the reaction CH3OH* → CH3O* + H* on Ir(211) precovered with 9.1 CO per nm² (1.09 nm² cell) was studied in harmonic transition-state theory on RPBE//rev-vdW-DF2 (remark: the reactant is unbound in this method, so this means little), where its log10 of the forward rate constant in s⁻¹ (200 °C) equals 4.6, its log10 of the forward rate constant in s⁻¹ (300 °C) equals 6.0 and its log10 of the forward rate constant in s⁻¹ (400 °C) equals 7.0.
CH3OH* → CH2OH* + H* on Ru(10-15) at a p-cymene precoverage of 0.6 nm⁻² (1.69 nm² cell, cymene: p-cymene) was studied in harmonic transition-state theory on optB88-vdW//rev-vdW-DF2 (remark: the same calculation in rev-vdW-DF2 missed its lab check on clean surfaces' barriers; the search may have missed a lower arrangement of the layer), where its log10 of the forward rate constant in s⁻¹ (200 °C) equals 8.3, its log10 of the forward rate constant in s⁻¹ (300 °C) equals 8.9, its log10 of the forward rate constant in s⁻¹ (400 °C) equals 9.4 and its log10 of the backward rate constant in s⁻¹ (300 °C, per site at unit coverages) equals 3.9.
SiHOC(CH3)(CHC(CH3)(O))* → SiOC(CH3)(CHC(CH3)(O))* + H* on Rh(100) was studied in harmonic transition-state theory on optB88-vdW//rev-vdW-DF2 (remark: the same calculation in rev-vdW-DF2 missed its lab check on barriers; the path may rise further; only an estimate, as no saddle converged), where its log10 of the forward rate constant in s⁻¹ (200 °C) equals 7.7, its log10 of the forward rate constant in s⁻¹ (300 °C) equals 8.7, its log10 of the forward rate constant in s⁻¹ (400 °C) equals 9.5 and its log10 of the backward rate constant in s⁻¹ (300 °C, per site at unit coverages) equals 4.8.